Calculated properties

According to r²SCAN, Au on N's site in Ti2N (P42/mnm) has a magnetic moment on the Au atom of 0.0 μ_B, a relaxation volume of 18.3 Å^3 and a shortest gold-titanium distance of 2.26 Å.